Simulation summary

ωB97M-V//r²SCAN+rVV10 gives the reaction O-As(OEt)2* + Sb(SiMe3)3 → O-As(OEt)(Sb(SiMe3)2)* + SiMe3(OEt) (ligand swap with a co-reactant; following O-H* + As(OEt)3 → O-As(OEt)2* + EtOH; the grafted As is bonded to one O of the surface) on hydroxylated (101) surface of α-cristobalite SiO$_2$, 4.9 OH nm⁻², all single silanols (1.63 nm² cell) (remark: not checked against measurements) an adsorption energy before reaction (negative if bound) of -0.90 eV, an energy of the separated products relative to the separated reactants of -0.78 eV, a ΔE$_{rxn}$ from the separated reactants to the separated products, at the most favourable site found of -0.91 eV, a reaction energy excluding product desorption (separated reactants to adsorbed products) of -1.22 eV and an E$_{des}$ of the gaseous product of 0.44 eV.
HSE06-D3(BJ)//r²SCAN+rVV10 gives the etch step (*N)2(*NH)SiF + H2O(g) → (*N)2SiF(OH)···*NH2 (H2O adding across the Si-N back bond (to *NH)) on NH$_2$/NH-terminated a-Si$_3$N$_4$ (4.3 NH$_2$ nm⁻², 4.3 NH nm⁻²) (at the Si that starts bonded to F at 1.61, N at 1.70, N at 1.78 and N at 1.82 Å, 1.16 nm² cell) (remark: not checked against measurements; one patch of a glass that a learned potential made; one site of one small amorphous model; the surface is metastable, as it has a lower form) a reactant adsorption energy (negative if bound) of -0.67 eV.
r²SCAN+rVV10 predicts that the reaction Ge-H* + AlCl3 → Ge-AlCl2* + HCl (ligand exchange on a hydrogen-ended surface) on Ge(100)-(2×1), with one H on each dimer atom (1.28 nm² cell) (remark: not checked against measurements) has an adsorption energy before reaction (negative if bound) of -0.87 eV.
HSE06-D3(BJ)//r²SCAN+rVV10 gives the reaction Si-H* + SiH(NMe2)3 → Si-NMe2* + SiH2(NMe2)2 (ligand's swap with surface hydrogen) on Si(100)-2×1 fully terminated by H–Si–Si–H dimers (1.18 nm² cell) (remark: not checked against measurements) a reactant adsorption energy (negative if bound) of -0.67 eV, a reaction energy with reactants and products at infinite separation of 0.08 eV, an energy change on going from infinitely separated reactants to surface-bound products, before any desorb of -0.35 eV and a desorption energy E$_{des}$ of the gaseous product of 0.42 eV.
rev-vdW-DF2//r²SCAN+rVV10 gives the ligand transfer O* + COF2 → O-COF* + F*, which hands F to a top Al atom (originally bonded to 3 O) on a-Al$_2$O$_3$ surface, no adsorbates (1.11 nm² cell) (remark: not checked against measurements; one patch of a glass that a learned potential made) an adsorption energy before reaction (negative if bound) of -1.20 eV and an E(product) − E(separated reactants) of -2.06 eV.